Compound	System	Theory	dTS(C-I), breaking bond [Å]	Magnitude of the imaginary vibrational wavenumber at the saddle point, slab kept rigid [1/cm]	q_Bader(ads) at the TS [e]	ZPE(TS) − ZPE(reactant state) [eV]
bond scission CH3CH2I(a) → C2H5(a) + I(a) on Ru(0001) with an ethylbenzene adlayer of 1.3 molecules/nm²	1.59 nm² cell, PhEt: ethylbenzene	rev-vdW-DF2	2.72	301	-0.18	-0.10